| crystal | system | theory | remark | result |
|---|---|---|---|---|
| vapor-phase ligand metathesis of GaF3 with SiCl4 giving GaClF2 and SiCl3F | - | transition-state theory with Eckart tunneling on PW6B95-D3(BJ)//ωB97X-D3(BJ) | not checked against measurements; overstated, as the saddle lies below the reactants | log₁₀[k_∞(100 °C)/(cm³ molec⁻¹ s⁻¹)] -12.9; log₁₀[k_∞(200 °C)/(cm³ molec⁻¹ s⁻¹)] -13.1; log₁₀[k_∞(300 °C)/(cm³ molec⁻¹ s⁻¹)] -13.3; log₁₀[k_∞(400 °C)/(cm³ molec⁻¹ s⁻¹)] -13.4 |
| hydroxylated hexagonal La2O3(0001), with 10.0 OH per nm² | band of the rock of CH3 bonded to Si (the higher in wavenumber of 2 such; 3 modes per cell) at the reacting site after the step O-H* + SiMe3(NMe2) → O-SiMe3* + HNMe2, 1.2 nm² cell | PBEsol | not checked against measurements; one of several forms of this termination; the product may have lower forms; rough, from few k-points | infrared band strength per cell, summed over the two in-plane axes 300 km/mol |
| amorphous In-Ga-Zn-O (In:Ga:Zn = 2:3:1) | O atom (bonded to 2 In and 1 Ga; 2.96 Å from the defect) at an O vacancy with one H 2.5 Å away (charge -1; as H on metal; the missing O was bonded to 2 In, 1 Ga and 1 Zn; the metals nearest to the vacant site are In at 1.6 Å, Ga at 1.7 Å, Zn at 2.3 Å, In at 2.6 Å and In at 3.5 Å) | r²SCAN | such values missed their lab check; a learned potential made the glass; metals trap two of the electrons, and in HSE06 such forms are almost never as stable as charge +1 | electric quadrupole coupling constant C_Q of the O-17 nucleus 4.96 MHz; electric-field-gradient (EFG) asymmetry η 0.67 |
| amorphous Ga-Zn oxide (Ga:Zn = 2:1) | O atom (neighbours Ga at 1.86 Å (which has 4 O), Ga at 1.88 Å (4 O), Zn at 1.95 Å (4 O); 2.94 Å from the defect) at an O vacancy (charge +2; the missing O was bonded to 2 Ga and 1 Zn; nearest metals Ga at 2.3 Å, Ga at 2.5 Å, Ga at 2.6 Å, Zn at 3.1 Å and Ga at 3.4 Å), 1 eV broadening, energy scale calibrated to ZnO's measured peak | r2SCAN with half a core hole | such values missed their lab check; a learned potential made the glass | O K-edge absorption threshold (taken at a cross-section of 0.25 Mb) 532.47 eV; O K-edge XAS centroid (528–548 eV) 539.24 eV; energy position of peak 1 of 3 in the O K-edge X-ray absorption near-edge structure 534.7 eV; E_peak (O K-edge XAS, 2nd of 3 peaks) 537.2 eV; position of the 3rd of 3 oxygen K-edge X-ray absorption peaks 539.8 eV |